Q: What does r²SCAN ΔSCF on r²SCAN+rVV10 geometries give for a surface Ir atom (bonded to 9 Ir, and to Ir of the adsorbate; level with the adsorbate-free surface's top heavy atom; one of 2 alike) beside intact adsorbed (1,3-cyclohexadiene)(methylcyclopentadienyl)iridium on clean Ir(111) (coverage = 0.98/nm2) (remark: its lab check passed, but had no case like this; partly dissociated, with a bond stretched by over 18%)?
A: The BE(Ir 4f7/2) relative to the Fermi edge with single-line experimental calibration is 60.41 eV, the ΔE_B(Ir 4f7/2) relative to the substrate line is -0.40 eV, the initial-state term of ΔE_B(Ir 4f7/2) relative to the substrate line is -0.41 eV and the Ir 4f7/2 final-state shift vs. the substrate line is 0.01 eV.